| Crystal | System | Functional | Remark | Result |
|---|---|---|---|---|
| amorphous In-Ga-Zn oxide (In:Ga:Zn = 1:3:6) | Zn atom (bonded to 5 O; 3.84 Å from the defect) at an O vacancy with one H 2.3 Å away (charge -1; as H on metal; the missing O was bonded to 1 Ga and 3 Zn; the metals nearest to the vacant site are Ga at 1.5 Å, Zn at 1.7 Å, Zn at 1.7 Å, Zn at 2.6 Å and In at 3.4 Å) | LAK on r2SCAN geometries | such values missed their lab check; a learned potential made the glass; metals trap two of the electrons, and in HSE06 such forms are almost never as stable as charge +1 | nuclear quadrupole coupling constant C_Q of ⁶⁷Zn -7.0 MHz |
| amorphous In-Ga-Zn oxide (In:Ga:Zn = 1:3:2) | Zn atom (bonded to 4 O at 1.93 to 2.00 Å), defect-free, quenched sample 6 | HSE06 on r2SCAN geometries | such values missed their lab check; a learned potential made the glass | nuclear quadrupole coupling constant C_Q of ⁶⁷Zn 22.4 MHz |
| amorphous In-Ga-Zn-O (In:Ga:Zn = 1:1:4) | Zn atom (bonded to 4 O; 2.35 Å from the defect) at interstitial H (charge -1; as H on metal; nearest metals In at 1.8 Å, In at 2.1 Å, Zn at 2.2 Å, Zn at 2.4 Å and Zn at 3.2 Å) | LAK on r2SCAN geometries | such values missed their lab check; a learned potential made the glass; usually not the lowest form at this charge | nuclear quadrupole coupling constant C_Q of ⁶⁷Zn -19.0 MHz |
| amorphous Ga-Zn oxide (Ga:Zn = 1:5) | Zn atom (bonded to 4 O; 3.56 Å from the defect) at interstitial H (charge -1; as H on metal; nearest metals Zn at 1.7 Å, Zn at 1.8 Å, Zn at 2.8 Å, Zn at 3.3 Å and Zn at 3.4 Å) | HSE06 on r2SCAN geometries | such values missed their lab check; a learned potential made the glass; usually not the lowest form at this charge | nuclear quadrupole coupling constant C_Q of ⁶⁷Zn 26.4 MHz |
| amorphous In-Zn oxide (In:Zn = 5:1) | Zn atom (bonded to 4 O; 3.82 Å from the defect) at an O vacancy holding one H (charge -1; as H on metal; the missing O was bonded to 3 In; nearest metals In at 1.8 Å, In at 2.1 Å, In at 2.4 Å, In at 3.4 Å and In at 3.6 Å) | LAK on r2SCAN geometries | such values missed their lab check; a learned potential made the glass; it may ionize in a larger cell; metals trap two of the electrons, and in HSE06 such forms are almost never as stable as charge +1 | nuclear quadrupole coupling constant C_Q of ⁶⁷Zn -19.8 MHz |
| amorphous InGaZnO4 (cooled at 3 K/ps) | Zn atom (bonded to 4 O; 3.70 Å from the defect) at an O vacancy holding two H (charge +2; as one H on metal and a hydroxyl; the missing O was bonded to 2 In and 2 Zn; nearest metals In at 2.1 Å, In at 2.1 Å, Zn at 2.2 Å, Zn at 2.5 Å and Ga at 3.4 Å) | HSE06 on r2SCAN geometries | such values missed their lab check; a learned potential made the glass | nuclear quadrupole coupling constant C_Q of ⁶⁷Zn -26.6 MHz |
| amorphous Ga-Zn oxide (Ga:Zn = 2:1) | Zn atom (bonded to 5 O at 2.03 to 2.17 Å), defect-free, quenched sample 3 | HSE06 on r2SCAN geometries | such values missed their lab check; a learned potential made the glass | nuclear quadrupole coupling constant C_Q of ⁶⁷Zn 18.3 MHz |
| amorphous ternary oxide containing gallium and zinc in a mole ratio of 5 to 1 | Zn atom (bonded to 4 O at 1.95 to 2.10 Å), defect-free, quenched sample 7 | DFT (r2SCAN) | such values missed their lab check; a learned potential made the glass; the sign means little, as η is near 1 | nuclear quadrupole coupling constant C_Q of ⁶⁷Zn 17.6 MHz; η (EFG) 0.93 |
| amorphous ternary oxide containing indium and zinc in a mole ratio of 1 to 5 | Zn atom (with a share of the trapped electrons; neighbours O at 1.93, 1.98 and 2.07 Å; nearest metal Zn at 2.43 Å; 1.5 Å from the defect) at an O vacancy (charge 0; the missing O was bonded to 1 In and 3 Zn; nearest metals Zn at 1.3 Å, Zn at 1.5 Å, Zn at 2.1 Å, In at 2.6 Å and In at 3.4 Å) | LAK on r2SCAN geometries | such values missed their lab check; a learned potential made the glass; includes a lasting rearrangement of the glass | nuclear quadrupole coupling constant C_Q of ⁶⁷Zn -13.9 MHz; η (EFG) 0.84 |
| amorphous In-Ga-Zn-O (In:Ga:Zn = 2:1:3) | Zn atom (bonded to 4 O; 1.77 Å from the defect) at an O vacancy (charge +2; the missing O was bonded to 2 In and 2 Zn; nearest metals Zn at 1.8 Å, In at 2.6 Å, Zn at 2.6 Å, In at 2.7 Å and In at 3.4 Å) | DFT (r2SCAN) | such values missed their lab check; a learned potential made the glass; includes a lasting rearrangement of the glass | nuclear quadrupole coupling constant C_Q of ⁶⁷Zn 19.2 MHz; η (EFG) 0.65 |
| amorphous In-Zn oxide (In:Zn = 1:2) | Zn atom (bonded to 4 O; 2.63 Å from the defect) at interstitial H (charge -1; as a hydroxyl; nearest metals Zn at 2.2 Å, In at 2.5 Å, Zn at 2.5 Å, Zn at 2.6 Å and Zn at 2.7 Å) | LAK on r2SCAN geometries | such values missed their lab check; a learned potential made the glass; it may ionize in a larger cell; metals trap two of the electrons, and in HSE06 such forms are almost never as stable as charge +1; includes a lasting rearrangement of the glass | nuclear quadrupole coupling constant C_Q of ⁶⁷Zn 22.8 MHz |
| amorphous ternary oxide containing indium and zinc in a mole ratio of 2 to 1 | Zn atom (bonded to 5 O at 1.97 to 2.19 Å), defect-free, quenched sample 5 | HSE06 on r2SCAN geometries | such values missed their lab check; a learned potential made the glass; the sign means little, as η is near 1 | nuclear quadrupole coupling constant C_Q of ⁶⁷Zn -14.9 MHz |
| amorphous ternary oxide containing gallium and zinc in a mole ratio of 1 to 1 | Zn atom (bonded to 4 O; 3.58 Å from the defect) at an O vacancy (charge 0; the missing O was bonded to 3 Ga; nearest metals Ga at 1.5 Å, Ga at 1.9 Å, Ga at 2.1 Å, Zn at 3.2 Å and Zn at 3.6 Å) | HSE06 on r2SCAN geometries | such values missed their lab check; a learned potential made the glass; includes a lasting rearrangement of the glass | nuclear quadrupole coupling constant C_Q of ⁶⁷Zn 22.8 MHz |
| amorphous In-Ga-Zn oxide (In:Ga:Zn = 4:1:1) | Zn atom (bonded to 4 O; 2.74 Å from the defect) at an O vacancy (charge +2; the missing O was bonded to 3 In and 1 Ga; nearest metals Ga at 2.3 Å, In at 2.6 Å, In at 2.6 Å, In at 2.6 Å and Zn at 2.7 Å) | LAK on r2SCAN geometries | such values missed their lab check; a learned potential made the glass | nuclear quadrupole coupling constant C_Q of ⁶⁷Zn -14.1 MHz |
| amorphous In-Ga-Zn oxide (In:Ga:Zn = 2:1:2) | Zn atom (neighbours O at 1.90, 1.96 and 1.97 Å; H at 1.70 Å; nearest metal Zn at 2.66 Å; 1.7 Å from the defect) at an O vacancy with one H 2.3 Å away (charge -1; as H on metal; the missing O was bonded to 2 In and 1 Zn; the metals nearest to the vacant site are In at 1.6 Å, In at 1.8 Å, Zn at 2.3 Å, Zn at 2.8 Å and Zn at 3.3 Å) | LAK on r2SCAN geometries | such values missed their lab check; a learned potential made the glass; metals trap two of the electrons, and in HSE06 such forms are almost never as stable as charge +1 | nuclear quadrupole coupling constant C_Q of ⁶⁷Zn -7.6 MHz; η (EFG) 0.88 |
| amorphous ternary oxide containing indium and zinc in a mole ratio of 1 to 3 | Zn atom (bonded to 4 O; 3.16 Å from the defect) at an O vacancy with one H 2.5 Å away (charge -1; as H on metal; the missing O was bonded to 1 In and 3 Zn; the metals nearest to the vacant site are Zn at 1.5 Å, Zn at 1.7 Å, In at 2.1 Å, Zn at 2.1 Å and Zn at 3.1 Å) | HSE06 on r2SCAN geometries | such values missed their lab check; a learned potential made the glass; it may ionize in a larger cell; metals trap two of the electrons, and in HSE06 such forms are almost never as stable as charge +1; the sign means little, as η is near 1 | nuclear quadrupole coupling constant C_Q of ⁶⁷Zn -15.8 MHz |